Crystal; Symmetry; Case; Method; ħω_po [meV]; Longitudinal elastic modulus (AMSET input) [GPa]
SrTi2O5; Cmcm; temperature: 300, carriers: holes, doping: 19; r2SCAN meta-GGA; 77; 222